Computed values

MgTi (Pmmn) / r2SCAN meta-GGA / DOS at the Fermi level: 0.49 per eV per atom
EuKSiS₄ (P2₁/m) / r2SCAN meta-GGA / DOS at the Fermi level: 0.63 per eV per atom
SrAgIn3 (I4mm) / r2SCAN meta-GGA / DOS at the Fermi level: 0.38 per eV per atom
GaMn₃Cr₂ (P4/mmm) / r2SCAN meta-GGA / DOS at the Fermi level: 0.63 per eV per atom